* transformation of surface-bound Mo(NH2)Br into surface-bound Mo(HBr)(NH) on the Mo/N-terminated (001) facet of β-phase Mo2N: RPBE//rev-vdW-DF2 (remark: the program warned about an electronic state; only an estimate, as no saddle converged) activation barrier from the adsorbed reactant 2.55 eV
* amorphous In-Ga-Zn-O (In:Ga:Zn = 3:1:2), O atom (bonded to 3 In and 1 Ga; 3.18 Å from the defect) at interstitial H (charge -1; as H on metal; nearest metals In at 1.7 Å, Ga at 2.9 Å, In at 3.0 Å, In at 3.4 Å and In at 3.4 Å): DFT-r2SCAN (remark: not checked against measurements; a learned potential made the glass; usually not the lowest form at this charge; without the cell's charged background, about 0.2 eV higher per unit of positive charge; with the core hole its sign may differ) initial-state O 1s binding-energy shift (relative to its element's mean in the defect-free film) -0.11 eV, initial-state O 1s binding-energy shift (relative to the same atom without the defect) 0.03 eV
* one added water molecule (whole or as two hydroxyls) in amorphous In-Ga oxide (In:Ga = 1:1), at a site beside a void where it rests at charge 0 as two hydroxyls, with O bonded to In at 2.16 Å, In at 2.31 Å, In at 2.50 Å, and O bonded to Ga at 1.95 Å, In at 2.35 Å, In at 2.38 Å, Fermi level at the conduction band minimum, against water vapour: DFT-r2SCAN (remark: a learned potential made the glass; not checked against measurements, and a related check on crystals missed; without dispersion; one site in one model) formation energy (charge 0) -1.03 eV
* an N vacancy near the interface of Si3N4 on the polar faces of Al0.25Ga0.75N, 3.7 Å into the amorphous Si3N4 from interface 2, the N face, (000-1), of Al0.25Ga0.75N against Si3N4, at a site bonded to 3 Si: DFT-HSE06 (remark: one site in one model; a metastable level; includes a wider rearrangement of the stack; the carrier is trapped on other atoms nearby; not converged with the cell's size; this method missed its lab check; includes rebonding) mass-weighted displacement ΔQ between the charge states (+1/0) 13.1 amu^½ Å
* amorphous InGaZnO4 (cooled at 3 K/ps), 24 Zn atoms, defect-free, quenched sample 7: DFT-r2SCAN (remark: such values missed their lab check; a learned potential made the glass) mean size of the quadrupole coupling C_Q of ⁶⁷Zn (over all) 21.1 MHz, mean size of the quadrupole coupling C_Q of ⁶⁷Zn (over the 21 bonded to 4 O) 21.9 MHz, mean size of the quadrupole coupling C_Q of ⁶⁷Zn (over the 3 bonded to 5 O) 15.4 MHz
* bare AlN(10-10), band of the antisymmetric Si-C stretch of CH3 bonded to Si (mixed with the rock of CH3 bonded to Si; one mode per cell) at the reacting site after the step SiMe3(NMe2) → SiMe3* + NMe2*, 0.9 nm² cell: rev-vdW-DF2 (remark: not checked against measurements; the product may have lower forms) infrared intensity (per cell, field normal to the surface) 0.0 km/mol
* potassium–arsenic neutral-atom pair in isolation, lowest-energy electronic state found: scalar-relativistic r2SCAN highest occupied orbital energy (1.8 Å apart) -3.93 eV, highest occupied orbital energy (2 Å apart) -3.82 eV, highest occupied orbital energy (2.2 Å apart) -3.38 eV, highest occupied orbital energy (2.4 Å apart) -3.15 eV, highest occupied orbital energy (2.6 Å apart) -2.96 eV
* amorphous HfO2 surface bearing 6.7 OH groups per nm², reaction MoCl5 → MoCl4* + Cl* at a full inhibitor layer of (dimethylamino)trimethylsilane (bound by SiMe3(NMe2) + H* → SiC3H9* + C2H7N; 2.5 per nm²), less one molecule per cell,, 1.19 nm² slab cell, gas phase at 10 Pa: transition-state theory on HSE06-D3(BJ)//r2SCAN+rVV10 (remark: not checked against measurements; its electronic state is in doubt; one patch of a glass that a learned potential made; with estimated vibrations) log10 of the rate constant of the reaction from the adsorbed state in s⁻¹ (400 °C) -2.6
* the reaction cyclo[C(CHCH)CHCHCHCH]* + O* → cyclo[C(CHC)CHCHCHCH]* + OH* on Ru(10-11): optB88-vdW//rev-vdW-DF2 (remark: the same calculation in rev-vdW-DF2 missed its lab check) activation barrier from the separately adsorbed reactants 1.41 eV
* bare Mo(110) surface, reaction MoO2Cl2 → MoO2Cl* + Cl* at a full inhibitor layer of hexamethyldisilazane (bound by SiMe3(NHSiMe3) → SiC3H10N* + SiC3H9*; 1.3 per nm²), lateral cell area: 1.54 nm²: optB88-vdW//r2SCAN+rVV10 (remark: not checked against measurements; the inhibitors move aside, over an unknown barrier) reaction energy (from the separated reactants to the adsorbed products) -3.67 eV
* TiB2 (P6/mmm, No. 191), Al on the B site (Al_B), rich conditions defined by equilibrium with the elemental solids or by vacancy formation energies falling to zero, other intermetallic or compound phases disregarded: optB86b-vdW on r2SCAN geometries (remark: not checked against measurements; may not be converged with the cell's size) solution energy (Ti-rich, Al from bulk Al) 2.93 eV, solution energy (B-rich, Al from bulk Al) 4.57 eV
* am-Ga2O3, O atom (bonded to 3 Ga at 1.83 to 2.01 Å), melt-quench model no. 2, without defects: HSE06 on r2SCAN geometries (remark: such values missed their lab check; a learned potential made the glass) quadrupole coupling C_Q of ¹⁷O 5.53 MHz